At the r2SCAN+U level, Li₂BiFe₃O₈ in P4₃32 shows a density of 5.40 g/cm³ and an energy above competing phases of 39 meV/atom.

At the PBE level, TmAu₂ in Imma shows a density of 14.38 g/cm³, an energy above competing phases of 127 meV/atom and a states at Fermi level of 0.45 per eV per atom.

According to r2SCAN, SrCu₄Sb₃ in P4/mmm has a density of 7.00 g/cm³, an energy above competing phases of 71 meV/atom, a cohesive energy of 3.37 eV/atom and a states at Fermi level of 0.30 per eV per atom.

At the r2SCAN+D4 level, (C3H3N3)2(I2) in C2/m shows a density of 2.31 g/cm³ and an energy above competing phases of 314 meV/atom.